Within r2SCAN, AlHf₃Ru₄ (Pmmm) is found to have a D(E_F) with spin-orbit interaction of 0.27 per eV per atom and a SOC-corrected cohesive energy of 6.61 eV/atom.
Within r2SCAN, As₃PS₃Y₈ (R-3m) is found to have a plasma energy ħω_p of 2.88 eV, a root-mean-square Fermi velocity of 4.02 ×10⁵ m/s, a ρ_0 × λ of 27.4 ×10⁻¹⁶ Ω m², a minimum unscreened plasma frequency of 2.86 eV, a highest plasma frequency ω_p in any direction of 2.89 eV and an electrical resistivity times electron mean free path (ρ·λ) for transport along the best axis of 26.5 ×10⁻¹⁶ Ω m².
K₂CrCl₅·H₂O (Pnma) was studied in r2SCAN+U, where its minimum O–H interatomic distance equals 0.98 angstrom, its minimum Cr–O interatomic distance equals 2.01 angstrom, its minimum H–Cl interatomic distance equals 2.12 angstrom, its minimum Cr–Cl interatomic distance equals 2.34 angstrom and its minimum K–Cl interatomic distance equals 3.22 angstrom.
Within r2SCAN, In₂Sn₄Sr₃ (C2/m) is found to have an average interband dielectric loss factor ε″ over the 800–2500 nm band of 13.
Within r2SCAN, CNb₄Te₅ (C2/m) is found to have a single-crystal elastic constant C44 of 36.9 GPa, a single-crystal elastic constant C55 of 32.3 GPa, a single-crystal elastic constant C66 of 37.1 GPa, a single-crystal elastic constant C15 of -2.8 GPa, a single-crystal elastic constant C25 of -9.1 GPa and a single-crystal elastic constant C35 of -15.5 GPa.
TaNb2AlB8 (P6/mmm) was studied in r2SCAN, where its modulus of rigidity equals 170 GPa, its E equals 419 GPa, its transverse contraction ratio equals 0.23, its ρ_calc equals 7.33 g cm⁻³, its bulk modulus B equals 258 GPa and its universal anisotropy equals 0.67.
Sr2Pd6GaSi (C2/m) was studied in r2SCAN, where its unscreened free-carrier plasma energy ħω_p equals 3.44 eV, its smallest principal value of unscreened ħω_p equals 3.19 eV, its lowest plasmon energy equals 9.77 eV, its solar absorptance α_s (opaque) equals 45 %, its T_lum (film thickness 10 nm) equals 27 % and its spectral width of the hyperbolic regime equals 0.00 eV.
Within r2SCAN, Al₅CeNi₂ (Immm) is found to have an imaginary part of the interband dielectric function at 3 eV of 17 and an imaginary part of the interband dielectric function at 5 eV of 9.4.